{"formula": "BuSH adsorbed on Si(111), with one H on each top Si atom", "case": "undissociated, 0.87 molecules/nm²", "xc": "r²SCAN+rVV10", "remark": "not checked against measurements", "electronic adsorption energy ΔE_ads, exothermic negative [eV]": -0.33}
{"formula": "NbCl5 adsorbed on α-cristobalite SiO2(101) with 2.4 OSiMe3 and 2.4 OH per nm²", "case": "coverage 0.61 per nm², intact", "xc": "ωB97M-V//r²SCAN+rVV10", "remark": "not checked against measurements; distant slab atoms move, so it may depend on the cell's size; one of several forms of this termination", "electronic adsorption energy ΔE_ads, exothermic negative [eV]": -1.01}